Mg2PN3 (space group Cmc21), Co substituting for Mg, 1 in 12
functional: HSE06
ΔE_sub: 1.58 eV

trigonal CoAuSn₂ intermetallic (space group P3̄m1, trigonal), Ru-on-Co substitution (Ru_Co), on 1 of 9 sublattice sites
functional: r2SCAN+rVV10
remark: doubtful: it includes the strain energy of another functional's geometry
ΔE_sub: -0.01 eV

rhombohedral LaFBrI (space group R3m, rhombohedral), S-on-I substitution (S_I), on 1 of 7 sublattice sites
functional: r2SCAN+D4
ΔE_sub: 2.24 eV

hexagonal barium palladium silicide BaPd₆Si₄ (space group P6̄m2, hexagonal), As-on-Si substitution (As_Si) (8-fold site), on 1 of 12 sublattice sites
functional: BEEF-vdW
ΔE_sub: 0.36 eV

chalcopyrite AgInS₂ (space group I4̄2d, tetragonal), Rh-on-Ag substitution (Rh_Ag), on 1 of 8 sublattice sites
functional: WC
remark: doubtful: it includes the strain energy of another functional's geometry
ΔE_sub: 1.35 eV

monoclinic indium titanium fluoride In₂TiF₆ (space group C2/m, monoclinic), S-on-F substitution (S_F) (site 1 of 2), on 1 of 18 sublattice sites
functional: r2SCAN
remark: doubtful: it includes the strain energy of another functional's geometry
ΔE_sub: 4.25 eV

Ti₃C₂Si MAX phase, Ga-on-Si substitution (Ga_Si), on 1 of 8 sublattice sites
functional: HSE06
remark: doubtful: it includes the strain energy of another functional's geometry
ΔE_sub: -0.01 eV

epsilon-MoO₃, Y-on-Mo substitution (Y_Mo), on 1 of 8 sublattice sites
functional: r2SCAN
remark: doubtful: it includes the strain energy of another functional's geometry
ΔE_sub: 1.92 eV

rhombohedral Sc₂Rh₄ZnSn intermetallic (space group R3̄m, rhombohedral), Li-on-Zn substitution (Li_Zn), on 1 of 4 sublattice sites
functional: HSE06
remark: doubtful: it includes the strain energy of another functional's geometry
ΔE_sub: 0.79 eV

orthorhombic strontium manganese platinum silicide Sr₂MnPt₃Si₄ (space group C222, orthorhombic), Cu-on-Pt substitution (Cu_Pt) (4-fold site), on 1 of 9 sublattice sites
functional: r2SCAN+rVV10
ΔE_sub: 1.62 eV

tetragonal Sc₄Ge₂N (space group I4/mmm, tetragonal), C-on-N substitution (C_N), on 1 of 5 sublattice sites
functional: PBEsol
ΔE_sub: 2.46 eV

orthorhombic In₄NAs₃ (space group Amm2, orthorhombic), P-on-As substitution (P_As) (site 1 of 2), on 1 of 12 sublattice sites
functional: PBEsol
ΔE_sub: -0.07 eV

rhombohedral magnesium palladium silicide Mg₂Pd₃Si (space group R3̄m, rhombohedral), Al-on-Si substitution (Al_Si), on 1 of 4 sublattice sites
functional: r2SCAN+SOC
remark: doubtful: it includes the strain energy of another functional's geometry
ΔE_sub: 0.03 eV

trigonal GaAlTeS (space group P3m1, trigonal), Sb-on-Te substitution (Sb_Te), on 1 of 9 sublattice sites
functional: MACE-MPA-0 (machine-learned potential)
remark: doubtful: it includes the strain energy of another functional's geometry
ΔE_sub: 0.92 eV

monoclinic Mg₇In intermetallic (space group C2/m, monoclinic), Ag-on-In substitution (Ag_In), on 1 of 4 sublattice sites
functional: HSE06
ΔE_sub: 0.19 eV

cubic francium thallium rhodium fluoride Fr₂TlRhF₆ (space group Fm3̄m, cubic), Zn-on-Tl substitution (Zn_Tl), on 1 of 4 sublattice sites
functional: HSE06
remark: doubtful: it includes the strain energy of another functional's geometry
ΔE_sub: 2.22 eV

monoclinic WP₂, Rh-on-W substitution (Rh_W), on 1 of 12 sublattice sites
functional: HSE06
ΔE_sub: 0.05 eV

MgCu2 (space group P63/mmc), Mn substituting for Mg, 1 in 12
functional: r2SCAN
ΔE_sub: 0.38 eV

Ba3Zn3Ga (space group P-1), Zr substituting for Ba (7-fold site), 1 in 12
functional: PBEsol
ΔE_sub: 1.39 eV

hexagonal Cu₃Sn intermetallic (space group P6₃/mmc, hexagonal), Be-on-Sn substitution (Be_Sn), on 1 of 6 sublattice sites
functional: mBEEF
remark: doubtful: it includes the strain energy of another functional's geometry
ΔE_sub: 0.53 eV

2H delafossite copper(I) aluminate, B replacing Cu, 1-in-8 replacement
functional: HSE06
remark: doubtful: it includes the strain energy of another functional's geometry
ΔE_sub: 2.66 eV

orthorhombic strontium indium germanide Sr₅InGe₂ (space group Fmmm, orthorhombic), Al-on-In substitution (Al_In), on 1 of 4 sublattice sites
functional: r2SCAN+rVV10
ΔE_sub: 0.96 eV

cubic Rh₇In intermetallic (space group Fm3̄m, cubic), Ag-on-In substitution (Ag_In), on 1 of 4 sublattice sites
functional: SevenNet-0 (machine-learned potential)
ΔE_sub: 1.88 eV

orthorhombic cobalt nickel germanide CoNi₅Ge₂ (space group Pbam, orthorhombic), Zn-on-Ge substitution (Zn_Ge), on 1 of 8 sublattice sites
functional: AM05
remark: doubtful: it includes the strain energy of another functional's geometry
ΔE_sub: 1.03 eV